DFT results

With GGA-PBE, we obtain for Pb4S2SeTe in R3m a lowest optical phonon at the zone centre (negative if imaginary) of 16.31 cm⁻¹.
Calculations on the SrIn2P2 (11-20) surface in P63/mmc (8.3-Å-thick slab) with GGA-PBE yield a surface energy of 0.69 J/m2.
With GGA-PBE, we obtain for a (001) surface slab of ZrSiO4 (thickness ≈ 13 Å) an electron affinity of 3.46 eV.
Calculations on Al3InBP5 in Cm with vdW-DF-C09 (remark: doubtful: the cell and its end members may not have kept one structure) yield an energy of mixing from In4BP5 and Al4BP5 in the Cm structure of 3.557 meV/atom.
Calculations on a two-dimensional crystal of 3R-MoSe2 (4-layer-thick film) with PBE+D3(BJ) yield a mean distance to the nearest neighbour of 2.527 Å, a height between the outermost atoms of 22.38 Å and a mean spacing of the layers of 6.343 Å.
With GGA-PBEsol, we obtain for PtSeTe in P3m1 a volume of 21.8 Å³/atom.
With GGA-PBE, we obtain for the eta-Ta2N3 (001) surface in Pnma (8.1-Å-thick slab) a density of states within about 0.2 eV of the Fermi level of 0.193 states/eV per atom.
With PET-OMat-S (machine-learned potential), we obtain for a sheet of PdNb2Se5S an energy of mixing from PdNb2S6 and PdNb2Se6 as such sheets of -0.872 meV/atom.
Calculations on the neutral point defect V_Ge (site 2 of 11) in Ge11Si in P1 (24-atom simulation cell) with DFT-LDA yield a net spin moment of the cell of 0.001 μB and a largest spin moment on one atom of 0.000 μB.
With GGA-PBE, we obtain for the VMn (110) surface in Pm-3m (9.9-Å-thick slab) (remark: doubtful) a calculated band gap of 0.00 eV.
Calculations on a sheet of HfNBr with PW91 yield an electron affinity of 3.89 eV.
With PBE+D3(BJ), we obtain for a two-dimensional crystal of TiS2 in P-3m1 (5-layer-thick film) a mean distance to the nearest neighbour of 2.412 Å, a height between the outermost atoms of 25.15 Å and a mean spacing of the layers of 5.569 Å.
Calculations on the ordered AlP0.5As0.5 (11-20) surface in R-3m (16.4-Å-thick slab) with GGA-PBE yield a surface energy of 0.77 J/m2.
With GGA-PBE, we obtain for In2GaAlN4 in Pm a lattice constant a of 5.529 Å, a lattice constant b of 3.367 Å and a lattice constant c of 5.833 Å.
Calculations on In3AlGa2N6 in P31m with GGA-PBEsol yield a hole mass (harmonic mean over directions) of 0.251 m_e, a shear modulus (Hill average) of 72.52 GPa, a Young's modulus (Hill average) of 188.5 GPa, a highest zone-centre vibration of the computed cell of 691.6 cm⁻¹, an energy of mixing from InGaN2 and InAlN2 in the P3m1 structure of -0.703 meV/atom and a Poisson's ratio (Hill average) of 0.300.
Calculations on the Li2MnO2F (010) surface in Cc (13.1-Å-thick slab) with GGA-PBEsol yield a net magnetic moment of 0.67 μB/atom.
With vdW-DF-cx, we obtain for the VAlBi (0001) surface in P3112 (4.8-Å-thick slab) a density of states within about 0.2 eV of the Fermi level of 0.741 states/eV per atom, a spin polarisation near the Fermi level of 8.66 % and a largest spin moment on one atom of 0.110 μB.
Calculations on AlIn3Ga4O12 in P-3m1 with MACE-MPA-0 (machine-learned potential) yield a bulk modulus of 165 GPa.
Calculations on CoPtGeSi in Pmc21 with MACE-MPA-0 (machine-learned potential) yield a bulk modulus of 175 GPa.
With GGA-PBEsol, we obtain for Ga2Al2SiO8 in C2/m a shortest distance between two atoms of 1.729 Å.
Experiment gives GaN (hexagonal, P63mc) a bulk modulus of 188 GPa. Calculations on cubic GaN with PET-MAD-S 1.6 (machine-learned potential) yield a bulk modulus of 189 GPa.
Calculations on a neutral O interstitial in In5AlN6 in P3m1 (36-atom cell, from the pure elements) with GGA-PBE yield a formation energy of -0.81 eV.
Calculations on Pd2Ni3 in Immm with GGA-PBE yield a volume of 12.8 Å³/atom.
Calculations on the neutral point defect Mg_Sn (site 2 of 2) in MgSn3O4 in Pmm2 (32-atom supercell, elemental reference states) with PBEsol+D3(BJ) (remark: doubtful: it includes the strain energy of another functional's geometry) yield a formation energy of -1.73 eV.